Calculated properties

Within r2SCAN-D4//ωB97X-D3(BJ), gaseous AlCl2(iPr-amd) (name: dichloro(N,N'-diisopropylacetamidinato)aluminium) (remark: not checked against measurements; the ion is at best metastable) is found to have an anion vertical detachment energy of 1.19 eV.
Within CCSD(T)//ωB97X-D3(BJ), gaseous VCl3(NHMe) (name: trichloro(methylamido)vanadium) (remark: not checked against measurements; spin-contaminated) is found to have an anion vertical detachment energy of 3.49 eV.
gaseous MoCl3(NCMe) (name: (acetonitrile)trichloromolybdenum) was studied in ωB97M-V//ωB97X-D3(BJ) (remark: not checked against measurements), where its vertical detachment energy of the rearranged anion equals 3.23 eV.
Within B2GP-PLYP-D3(BJ)//ωB97X-D3(BJ), gaseous AlMe2(iPr-amd) (name: (N,N'-diisopropylacetamidinato)dimethylaluminium) (remark: not checked against measurements; the ion is at best metastable) is found to have an anion vertical detachment energy of 0.41 eV.
gaseous Se(tBu)2 (name: bis(tert-butyl)selenium) was studied in ωB97M-V//ωB97X-D3(BJ) (remark: not checked against measurements; spin-contaminated; the ion is at best metastable), where its E(neutral) − E(anion) at the optimised anion geometry (weakly bound fragments) equals 2.08 eV.
gaseous PtMe3(NH2) (name: amidotrimethylplatinum) was studied in ωB97M-V//ωB97X-D3(BJ) (remark: not checked against measurements; spin-contaminated; lacks the spin-orbit correction), where its anion vertical detachment energy equals 3.34 eV.
gaseous Cr(C6H6)(CO)3 (name: (benzene)tricarbonylchromium) was studied in PBE0-D3(BJ)//ωB97X-D3(BJ) (remark: not checked against measurements; the double hybrid and the other functionals disagree; the ion is at best metastable), where its anion vertical detachment energy equals 1.07 eV.
Within B2GP-PLYP-D3(BJ)//ωB97X-D3(BJ), gaseous MnCp(CO)2(NCMe) (name: (acetonitrile)dicarbonyl(cyclopentadienyl)manganese) (remark: not checked against measurements; spin-contaminated) is found to have an E(neutral) − E(anion) at the optimised anion geometry (weakly bound fragments) of 1.75 eV.